First-principles data

formula  symmetry  case  functional  remark  dissociative chemisorption energy of H2S with fragments on neighbouring sites at the r²SCAN level [eV]
Ca3Ni6SiB2  R-3m  (0001) surface  r2SCAN  on (0001), next to Ca and Si  -1.47
Y2Pt4AlSi3  P-4m2  (112) surface  r2SCAN  on (112), S next to Pt and Y, H to Al, Pt and Y  -1.51
PtAg5  P-62m  (0001) surface  r2SCAN  on the PtAg2 side of (0001), next to Ag and Pt  -0.78
Ba4PdIn3  Pmm2  (0 0 1) surface  r2SCAN  on the first side of (001), S next to Ba, H to Ba and In  -2.24
Ni6Si2B  P-62m  (11-21) surface  r2SCAN  on the NiB side of (11−21), S next to Ni, H to B and Ni  -2.00
La2Pt4ZnSi3  P-4m2  (1 1 2) surface  r2SCAN  on (112), S next to La and Pt, H to La, Pt and Zn  -1.49
Pd5GaAs  P4/mmm  (1 0 0) surface  r2SCAN  on (100), nearest to Pd  -0.68
Tb4PdZn3  P4/mmm  (1 0 4) surface  r2SCAN  on (104), S next to Tb, H to Tb and Zn  -2.49